Within G0W0+BSE, Li6PO5I [F-43m] is found to have a binding energy of the lowest direct exciton of 0.755 eV, an energy of the lowest bright exciton of 7.674 eV and a refractive index at 589 nm with excitons of 1.761.